Simulation summary

| formula | space group | theory | remark | bulk modulus K [GPa] |
|---|---|---|---|---|
| trigonal Bi₂In₂S₅ | P3̄m1 | rVV10 | - | 44 |
| Rb2TeF4Br2 | I4/mmm | PBEsol | - | 14 |
| cubic ordered Nb₃Te₀.₅Se₀.₅ | Pm3̄ | HSE12s+SOC | - | 177 |
| Sr2Hf3O8 | C2/m | SevenNet-l3i5 (machine-learned potential) | - | 110 |
| tetragonal ZnBeS₂ | I4̄2d | PBEsol | - | 88 |
| tetragonal SnInAu | P4/nmm | PET-OMAD-S (machine-learned potential) | - | 66 |
| Mo2Co3Cu | P-6m2 | PBEsol | doubtful | 229 |
| tetragonal BeCdGe₂Bi₄ | I4̄ | PET-OMat-S (machine-learned potential) | - | 38 |
| tetragonal CdIrCa₂C | P4/mmm | HSE06 | - | 78 |
| trigonal CuLaMgP₂ | P3m1 | PET-MAD-S 1.6+D3(BJ) (machine-learned potential) | - | 79 |
| monoclinic Ti₃TaNb₄Si₄ | C2/m | PBEsol | - | 182 |
| tetragonal BiSc₄Sb₃Te₄ | I4mm | PBEsol | - | 53 |
| Ba3MgSe4 | Pm-3m | vdW-DF3-opt1 | - | 43 |
| B19 MoRh | Pmma | PBEsol | - | 296 |
| rhombohedral HfMnBr₆ | R3̄ | PBEsol | - | 23 |
| rhombohedral ordered GeS₀.₃₇₅Se₀.₅Te₀.₁₂₅ | R3m | PET-MAD-S 1.6 (machine-learned potential) | - | 31 |